With r2SCAN+rVV10, we obtain for the Sn2Se3 (401) surface in No. 12 a surface energy γ of 0.25 J/m².

With r2SCAN meta-GGA, we obtain for the (100) surface of TlLaMo2O8 in I-4 a surface energy γ of 0.55 J/m².

With r2SCAN meta-GGA, we obtain for the La7Al8ThO24 (11-20) surface in No. 155 a surface energy γ of 1.56 J/m².

With r2SCAN meta-GGA, we obtain for the Bi3GeVMoO12 (113) surface in No. 43 a surface energy γ of 0.42 J/m².

Calculations on the AgHg2InS4 (20-1) surface in No. 8 with r2SCAN+rVV10 yield a surface energy γ of 0.37 J/m².

Calculations on the Rh4Al3Sn2 (001) surface in No. 139 with r2SCAN meta-GGA yield a surface energy γ of 0.23 J/m².

With r2SCAN+rVV10, we obtain for the (101) surface of SrAgCuGeS4 in I-4 (remark: perhaps lowered by a distortion) a surface energy γ of 0.63 J/m².

Calculations on the (10-14) surface of Cd3SiO5 in R3m with r2SCAN meta-GGA yield a surface energy γ of 0.90 J/m².

With r2SCAN meta-GGA, we obtain for the Sc3Ni7B2 (151) surface in No. 65 (spin-paired calculation) a surface energy γ of 1.86 J/m².

With DFT (PBEsol), we obtain for the (012) surface of Ti5TaAlSnO in Pmn21 a surface energy γ of 2.02 J/m².

With r2SCAN meta-GGA, we obtain for the Ba2SrMgTa2O9 (11-20) surface in No. 164 a surface energy γ of 1.24 J/m².

With r2SCAN meta-GGA, we obtain for the (0001) surface of RbGd2H2S2 in R-3m a surface energy γ of 0.50 J/m².

Calculations on the Si2O(BO3)2 (10-13) surface in No. 150 with r2SCAN meta-GGA (remark: perhaps lowered by a distortion) yield a surface energy γ of 1.20 J/m².

Calculations on the (11-2) surface plane of AlVO(PO4) in No. 15 with r2SCAN meta-GGA yield a surface energy γ of 1.28 J/m².

Calculations on the Co2Ni3Be4Si2 (123) surface in No. 71 with r2SCAN meta-GGA yield a surface energy γ of 2.22 J/m².

Calculations on the hexagonal antiperovskite Ba3SbN (10-11) surface with r2SCAN+rVV10 (remark: may be polar) yield a surface energy γ of 0.65 J/m².

Calculations on the MnTaN2 (113) surface in No. 63 with r2SCAN+rVV10 yield a surface energy γ of 2.34 J/m².

With r2SCAN meta-GGA, we obtain for the Mg8Zn3GaSe12 (100) surface in No. 8 (remark: may be polar) a surface energy γ of 0.48 J/m².

Calculations on the Pd4SnSb3 (001) surface in No. 44 with r2SCAN meta-GGA yield a surface energy γ of 0.83 J/m².

With r2SCAN meta-GGA, we obtain for the Ni3Al2Si2 (01-18) surface in No. 166 (spin-paired calculation) a surface energy γ of 1.35 J/m².

Calculations on the (-111) surface of Rh5Bi8 in P-1 with r2SCAN+rVV10 yield a surface energy γ of 0.82 J/m².

Calculations on the LaTa3N6 (113) surface in No. 11 with r2SCAN meta-GGA yield a surface energy γ of 1.23 J/m².

Calculations on the LiTl11Pa4F32 (100) surface in No. 44 with r2SCAN meta-GGA yield a surface energy γ of 0.19 J/m².

Calculations on the (11-20) surface of YZr15O12N13 in R3 with r2SCAN meta-GGA (remark: may be polar) yield a surface energy γ of 1.54 J/m².

With r2SCAN meta-GGA, we obtain for the (100) surface of KNaTlGaF6 in P42/mmc a surface energy γ of 0.46 J/m².

With DFT-LDA, we obtain for the (10-10) surface of La6Rh5 in P-31m a surface energy γ of 1.12 J/m².

Calculations on the (11-1) surface of RbAgZrTeS2 in P21/m with r2SCAN meta-GGA yield a surface energy γ of 0.31 J/m².

Calculations on the CaO (10-13) surface in No. 194 with r2SCAN meta-GGA yield a surface energy γ of 1.29 J/m². In experiments on CaO (Fm-3m), the mean surface energy is 1.31 J/m² (298 K, surface enthalpy).

Calculations on the SrNiIn4 (110) surface in No. 63 (spin-paired calculation) with r2SCAN meta-GGA yield a surface energy γ of 0.82 J/m².

Calculations on the (21-30) surface of Sr3Ca3RhPd2 in P-62m with r2SCAN+rVV10 yield a surface energy γ of 0.67 J/m².

Calculations on the (101) surface of Zn5O4F2 in Pnnm with r2SCAN meta-GGA yield a surface energy γ of 1.11 J/m².

With r2SCAN meta-GGA, we obtain for the LuNi (110) surface in No. 221 (spin-paired calculation) a surface energy γ of 1.36 J/m².